Calculated properties

free-standing (001) slab of monoclinic (P21/c) HfO2 with 6 cation layers, 2×1 cell, bare, doped with 2 La for Hf and 1 O vacancy per 53 Å² cell, dopants in the middle layers
functional: r2SCAN+rVV10
remark: not checked against measurements; the doped film is only metastable
La dissolution energy from hexagonal-phase La2O3, with monoclinic HfO2 as by-product: 1.039 eV per La
size of the change in the vacuum-level discontinuity caused by doping: 0.61 eV